Compound & Symmetry & System & Theory & Near-Fermi-level density of states (DOS, window half-width ≈ 0.4 eV) [states/eV per atom] \\
\hline
ZrTiGe2Si2 & C2, No. 5 & Cu_Si center (14-fold site), site fraction 1/12 & r2SCAN & 0.401 \\